[r2SCAN+rVV10] Ni₄ZrP₂ (001) surface in No. 136, 7.1 Å thin film: density of states within about 0.2 eV of the Fermi level = 0.713 states/eV per atom
[v2-sregTM] ordered HfSb₀.₂₅As₀.₂₅P₀.₅ in No. 187: density of states within about 0.2 eV of the Fermi level = 0.215 states/eV per atom
[r2SCAN] Rh₂ThB₂C in No. 139: density of states within about 0.2 eV of the Fermi level = 0.176 states/eV per atom
[r2SCAN+rVV10] Cu₃Ni (110) surface in No. 123, 8.8 Å thin film: density of states within about 0.2 eV of the Fermi level = 0.596 states/eV per atom